Computed values

Ti2SiGe in Pmmm, -1.2% biaxial strain in the (100) plane; PBE (remark: without LO-TO splitting); highest-frequency Γ mode without LO–TO splitting: 356 cm⁻¹
Au$_2$CoIn in P3m1, no. 156, with the lattice vectors of Au$_2$AgIn; PBEsol; average distance from each atom to its closest neighbor: 2.788 Å; average distance from the Co site to its 12 nearest neighbors: 2.868 Å